DFT results

Calculations on C trapped at a vacancy of B in HfB2 (P6/mmm) (C next to 3 B) with PBEsol on rescaled r²SCAN geometries (remark: not checked against measurements) yield an interstitial C–vacancy binding energy without zero-point correction (positive = attractive) of 6.42 eV and an energy released when the vacancy captures an interstitial C atom (positive if exothermic, with r²SCAN zero-point correction) of 6.47 eV.